Computed values

At the Meep, on r2SCAN level, orthorhombic Ti3W2ReSi12 (C222) (gap: HSE06, wavelength: 365, period: 100, width: 30, height: 135) shows a wire-grid extinction ratio (ER) at λ = 365 nm of 56.9 dB and a wire grid polarizer transmission (365 nm) of 61 %.
According to Meep, on r2SCAN with the gap of HSE06, orthorhombic RuAsP (Pmn2_1) has a wire-grid extinction ratio (ER) at λ = 365 nm of 33.8 dB and a wire grid polarizer transmission (365 nm) of 53 %.
According to Meep, on r2SCAN, rhombohedral CaLa3Al6Th4Si6O10 (R3m) has a wire-grid extinction ratio (ER) at λ = 365 nm of 31.5 dB and a wire grid polarizer transmission (365 nm) of 65 %.
According to Meep, on r2SCAN, Re3B (R-3c) has a wire-grid extinction ratio (ER) at λ = 365 nm of 44.2 dB and a wire grid polarizer transmission (365 nm) of 62 %.
According to Meep, on r2SCAN with the gap of HSE06, cubic Ca6CBi2O (Fm-3m) has a wire-grid extinction ratio (ER) at λ = 365 nm of 33.2 dB and a wire grid polarizer transmission (365 nm) of 64 %.
At the Meep, on r2SCAN+rVV10 level, hexagonal Re2Os (P6_3/mmc) shows a wire-grid extinction ratio (ER) at λ = 365 nm of 41.1 dB and a wire grid polarizer transmission (365 nm) of 65 %.
According to Meep, on r2SCAN with the gap of HSE06, orthorhombic AgGe2AsP2 (Cmc2_1) has a wire-grid extinction ratio (ER) at λ = 365 nm of 38.9 dB and a wire grid polarizer transmission (365 nm) of 62 %.
According to Meep, on r2SCAN+rVV10 with the gap of HSE06, tetragonal Li4CuAgSb2 (I-42d) has a wire-grid extinction ratio (ER) at λ = 365 nm of 55.1 dB and a wire grid polarizer transmission (365 nm) of 58 %.
At the Meep, on r2SCAN level, orthorhombic Y3Ni3InSb2 (Imm2) shows a wire-grid extinction ratio (ER) at λ = 365 nm of 29.3 dB and a wire grid polarizer transmission (365 nm) of 65 %.
According to Meep, on r2SCAN, tetragonal LaRu2Sn2 (P4/nmm) has a wire-grid extinction ratio (ER) at λ = 365 nm of 22.7 dB and a wire grid polarizer transmission (365 nm) of 65 %.
According to Meep, on r2SCAN+rVV10 with the gap of HSE06, HgCdAs2P2 (C2221) has a wire-grid extinction ratio (ER) at λ = 365 nm of 48.1 dB and a wire grid polarizer transmission (365 nm) of 60 %.
According to Meep, on r2SCAN, YTiGe (I4/mmm) (gap: HSE06, wavelength: 365, period: 100, width: 30, height: 150) has a wire-grid extinction ratio (ER) at λ = 365 nm of 22.8 dB and a wire grid polarizer transmission (365 nm) of 66 %.
According to Meep, on r2SCAN, Hf2BTe (P63/mmc) has a wire-grid extinction ratio (ER) at λ = 365 nm of 25.5 dB and a wire grid polarizer transmission (365 nm) of 67 %.
At the Meep, on r2SCAN level, hexagonal Y3GaN2 (P6_3/mmc) shows a wire-grid extinction ratio (ER) at λ = 365 nm of 12.5 dB and a wire grid polarizer transmission (365 nm) of 65 %.
At the Meep, on r2SCAN+rVV10 with the gap of HSE06 level, Ag2HgGeTe4 (I-4) shows a wire-grid extinction ratio (ER) at λ = 365 nm of 18.4 dB and a wire grid polarizer transmission (365 nm) of 70 %.
At the Meep, on r2SCAN level, hexagonal YZnAl (P6_3/mmc) shows a wire-grid extinction ratio (ER) at λ = 365 nm of 30.7 dB and a wire grid polarizer transmission (365 nm) of 65 %.